1. SrMgZn2Si2 [P-3m1]: HSE C33 69.04 GPa, C44 30.34 GPa, ν (Hill average) 0.248, isotropic aggregate VP 5.068 km s⁻¹, polycrystalline transverse sound velocity 2.933 km s⁻¹, elastic Debye temperature θD 354.5 K
2. strontium nickel gallium germanide Sr₂Ni₂GaGe [#99]: GGA-PBEsol C33 33.37 GPa, C44 14.94 GPa, ν (Hill average) 0.277, isotropic aggregate VP 3.358 km s⁻¹, polycrystalline transverse sound velocity 1.865 km s⁻¹, elastic Debye temperature θD 221.3 K
3. Pb₃W₄La₂SiC₂ [#107]: GGA-PBEsol C33 123.1 GPa, C44 54.87 GPa, highest Γ-point phonon frequency of the simulation cell 681.3 cm^-1, ν (Hill average) 0.270, isotropic aggregate VP 4.189 km s⁻¹, polycrystalline transverse sound velocity 2.351 km s⁻¹
4. LaAgZnGa2 [I-4m2]: HSE C33 123.1 GPa, C44 55.58 GPa, ν (Hill average) 0.239, isotropic aggregate VP 4.414 km s⁻¹, polycrystalline transverse sound velocity 2.585 km s⁻¹, elastic Debye temperature θD 311.3 K
5. PbLaSbO₆ [#149]: GGA-PBEsol C33 138.4 GPa, C44 56.37 GPa, ν (Hill average) 0.329, isotropic aggregate VP 5.218 km s⁻¹, polycrystalline transverse sound velocity 2.633 km s⁻¹, elastic Debye temperature θD 357.8 K
6. Mg₃Rh₂Cu intermetallic [#123]: GGA-PBEsol C33 167.5 GPa, C44 65.54 GPa, direction-averaged Drude plasma frequency 5.258 eV, ħω_p,ab 5.080 eV, ωp ∥ c 5.599 eV, direction-averaged resistivity scaling figure of merit (ρ0λ) 12.38 10⁻¹⁶ Ω m²
7. MgV₂Ga₄ intermetallic [#139]: GGA-PBEsol C33 225.0 GPa, C44 75.28 GPa, ν (Hill average) 0.305
8. Ge₇S₃Se₄ [#160]: GGA-PBEsol C33 57.07 GPa, C44 46.38 GPa, ν (Hill average) 0.218, isotropic aggregate VP 4.294 km s⁻¹, polycrystalline transverse sound velocity 2.580 km s⁻¹, elastic Debye temperature θD 309.0 K
9. Co2Al3 [P-3m1]: GGA-PBEsol C33 312.2 GPa, C44 81.60 GPa, ν (Hill average) 0.262, isotropic aggregate VP 7.285 km s⁻¹, polycrystalline transverse sound velocity 4.138 km s⁻¹, elastic Debye temperature θD 577.9 K
10. WLi₃O₃F₃ [#146]: GGA-PBEsol C33 125.6 GPa, C44 27.56 GPa, highest Γ-point phonon frequency of the simulation cell 927.1 cm^-1, ν (Hill average) 0.270, isotropic aggregate VP 4.692 km s⁻¹, polycrystalline transverse sound velocity 2.634 km s⁻¹
11. Cr₂Mn₃Al intermetallic [#123]: HSE C33 479.1 GPa, C44 164.4 GPa, ν (Hill average) 0.222, isotropic aggregate VP 8.211 km s⁻¹, polycrystalline transverse sound velocity 4.907 km s⁻¹, elastic Debye temperature θD 725.8 K
12. yttrium osmium aluminum boride YOs₂Al₂B [#123]: GGA-PBEsol C33 283.1 GPa, C44 69.04 GPa, ν (Hill average) 0.250, isotropic aggregate VP 5.740 km s⁻¹, polycrystalline transverse sound velocity 3.314 km s⁻¹, elastic Debye temperature θD 437.0 K
13. Hf₄AgGa intermetallic [#97]: GGA-PBEsol C33 169.6 GPa, C44 40.77 GPa, direction-averaged Drude plasma frequency 2.624 eV, ħω_p,ab 2.052 eV, ωp ∥ c 3.499 eV, direction-averaged resistivity scaling figure of merit (ρ0λ) 20.23 10⁻¹⁶ Ω m²
14. Zr₂N₂O [#139]: GGA-PBEsol C33 273.8 GPa, C44 17.57 GPa, ν (Hill average) 0.386, isotropic aggregate VP 6.974 km s⁻¹, polycrystalline transverse sound velocity 3.006 km s⁻¹, elastic Debye temperature θD 389.0 K
15. LiMg2AlSe4 [I-4]: GGA-PBEsol C33 56.55 GPa, C44 22.04 GPa, ν (Hill average) 0.335, isotropic aggregate VP 4.400 km s⁻¹, polycrystalline transverse sound velocity 2.191 km s⁻¹, elastic Debye temperature θD 252.4 K
16. TiWVC3 [P3m1]: GGA-PBEsol C33 549.9 GPa, C44 238.7 GPa, ν (Hill average) 0.232, isotropic aggregate VP 8.141 km s⁻¹, polycrystalline transverse sound velocity 4.809 km s⁻¹, elastic Debye temperature θD 746.1 K
17. calcium lanthanum oxide Ca₂LaO₃ [#164]: r²SCAN C33 218.5 GPa, C44 80.12 GPa, ν (Hill average) 0.243, isotropic aggregate VP 6.620 km s⁻¹, polycrystalline transverse sound velocity 3.859 km s⁻¹, elastic Debye temperature θD 518.3 K
18. ordered NaBeP₀.₅As₀.₅ [#187]: N12 C33 63.45 GPa, C44 22.06 GPa, ν (Hill average) 0.194, isotropic aggregate VP 6.262 km s⁻¹, polycrystalline transverse sound velocity 3.857 km s⁻¹, elastic Debye temperature θD 489.4 K
19. silver gallium scandium sulfide Ag₂GaScS₄ [#82]: LDA C33 97.14 GPa, C44 15.42 GPa, ν (Hill average) 0.419, isotropic aggregate VP 4.640 km s⁻¹, polycrystalline transverse sound velocity 1.735 km s⁻¹, elastic Debye temperature θD 210.9 K
20. ordered ZnS₀.₂₅Se₀.₅Te₀.₂₅ [#82]: GGA-PBEsol C33 86.91 GPa, C44 38.85 GPa, ν (Hill average) 0.305, isotropic aggregate VP 4.389 km s⁻¹, polycrystalline transverse sound velocity 2.326 km s⁻¹, elastic Debye temperature θD 273.0 K
21. CaPdCuGa₂ intermetallic [#119]: GGA-PBEsol C33 111.3 GPa, C44 20.97 GPa, direction-averaged Drude plasma frequency 6.077 eV, ħω_p,ab 6.113 eV, ωp ∥ c 6.004 eV, direction-averaged resistivity scaling figure of merit (ρ0λ) 10.32 10⁻¹⁶ Ω m²
22. ordered CdSn₀.₅Si₀.₅Bi₂ [#82]: LDA C33 55.76 GPa, C44 22.48 GPa, highest Γ-point phonon frequency of the simulation cell 292.6 cm^-1, ν (Hill average) 0.328, isotropic aggregate VP 2.975 km s⁻¹, polycrystalline transverse sound velocity 1.506 km s⁻¹
23. cesium mercury indium fluoride CsHgInF₆ [#149]: GGA-PBEsol C33 23.81 GPa, C44 9.31 GPa, ν (Hill average) 0.359, isotropic aggregate VP 2.726 km s⁻¹, polycrystalline transverse sound velocity 1.278 km s⁻¹, elastic Debye temperature θD 154.5 K
24. aluminum tin selenide Al₂SnSe [#122]: LDA C33 81.00 GPa, C44 35.20 GPa, ν (Hill average) 0.281, isotropic aggregate VP 4.739 km s⁻¹, polycrystalline transverse sound velocity 2.617 km s⁻¹, elastic Debye temperature θD 293.7 K
25. magnesium yttrium scandium oxide MgYSc₂O [#123]: GGA-PBEsol C33 170.0 GPa, C44 60.99 GPa, direction-averaged Drude plasma frequency 2.954 eV, ħω_p,ab 2.874 eV, ωp ∥ c 3.107 eV, direction-averaged resistivity scaling figure of merit (ρ0λ) 19.13 10⁻¹⁶ Ω m²
26. zinc tungsten nitride Zn₃WN₄ [#121]: GGA-PBEsol C33 217.3 GPa, C44 81.54 GPa, ν (Hill average) 0.326, isotropic aggregate VP 5.723 km s⁻¹, polycrystalline transverse sound velocity 2.910 km s⁻¹, elastic Debye temperature θD 424.2 K
27. Pd₅Ag₄ intermetallic [#139]: GGA-PBEsol C33 203.2 GPa, C44 80.79 GPa, ν (Hill average) 0.350, isotropic aggregate VP 4.511 km s⁻¹, polycrystalline transverse sound velocity 2.166 km s⁻¹, elastic Debye temperature θD 291.6 K
28. cesium potassium sulfide CsKS [#166]: GGA-PBEsol C33 24.64 GPa, C44 9.92 GPa, ν (Hill average) 0.303, isotropic aggregate VP 3.025 km s⁻¹, polycrystalline transverse sound velocity 1.607 km s⁻¹, elastic Debye temperature θD 159.0 K
29. YMgB4 [P6/mmm], 1 + 1 superlattice: HSE C33 313.2 GPa, C44 72.20 GPa, ν (Hill average) 0.206, isotropic aggregate VP 8.732 km s⁻¹, polycrystalline transverse sound velocity 5.314 km s⁻¹, elastic Debye temperature θD 790.9 K
30. strontium magnesium platinum germanide SrMgPtGe₂ [#119]: GGA-PBEsol C33 152.2 GPa, C44 53.37 GPa, ν (Hill average) 0.256, isotropic aggregate VP 4.337 km s⁻¹, polycrystalline transverse sound velocity 2.483 km s⁻¹, elastic Debye temperature θD 302.1 K
31. LaSF [#187]: GGA-PBEsol C33 152.1 GPa, C44 35.82 GPa, ν (Hill average) 0.302, isotropic aggregate VP 5.315 km s⁻¹, polycrystalline transverse sound velocity 2.833 km s⁻¹, elastic Debye temperature θD 351.9 K
32. Sc3GeS2 [P-3m1]: GGA-PBEsol C33 148.0 GPa, C44 79.07 GPa, direction-averaged Drude plasma frequency 3.615 eV, ħω_p,ab 3.839 eV, ωp ∥ c 3.121 eV, direction-averaged resistivity scaling figure of merit (ρ0λ) 18.47 10⁻¹⁶ Ω m²